Simulation summary

formula	symmetry	case	functional	remark	result
Sc5SbTe4	I4/m	(100) surface, 9.2 Å film	DFT-LDA	doubtful: it includes the strain energy of another functional's geometry	surface energy γ 0.8 J m-2
Zr6NO2(001) surface	Pnnm, no. 58	19.4 Å thick layer	DFT-LDA	-	work function Φ 2.5 eV
Si7CGe6	R3, no. 146	Al replacing Si (site 2 of 3), 1/14 substitution	rVV10	doubtful: it includes the strain energy of another functional's geometry	ΔE_sub 0.0 eV
Ni4Co4PtFe7Pd4	I4mm, no. 107	-	r2SCAN meta-GGA	-	net spin moment 1.6 μB per atom